First-principles data

hybrid DFT (HSE06) run on baddeleyite-type hafnium dioxide, B_i center, charge -2, spin 1/2, about C1 symmetry, nucleus: Hf with 7 O at 2.02 to 2.40 Å and 1 B at 2.66 Å, 2.66 Å from the atom with the most spin (remark: hardly checked against measurements for such a metal; this charge is never the stable one; the orbital term is left out, and may be large; the isotropic part lacks core polarization) finished: smallest-magnitude principal value of the ¹⁷⁷Hf hyperfine tensor = 28.0 MHz, intermediate-magnitude principal value of the ¹⁷⁷Hf hyperfine tensor = 29.0 MHz, ¹⁷⁷Hf A-tensor eigenvalue of largest magnitude = 34.7 MHz